Calculated properties

formula & symmetry & case & method & result \\
\hline
BaCuGa2 & Cmcm & (001) surface, 3.5 Å film & DFT-r2SCAN & density of states within about 0.2 eV of the Fermi level 0.899 states/eV per atom \\
wollastonite-type calcium metagermanate & - & point defect Na_{Ca} (site 3 of 3), substituted fraction x = 1/6 & DFT-r2SCAN & lattice constant a 7.305 Å; lattice constant b 7.620 Å; lattice constant c 8.081 Å; mean distance from the doped site to its 6 nearest neighbours 2.464 Å; change in volume per atom 0.263 % \\
CoPdNi & C2/m & (100) surface, 5.3-Å-thick slab & r²SCAN+rVV10 & magnetic moment 1.08 μB/atom \\
Ca3LaAl8 & R3m & point defect V_{Al}× (site 2 of 4), cell size N_atoms = 48 & DFT-HSE06 & density of states within about 0.4 eV of the Fermi level 0.429 states/eV per atom \\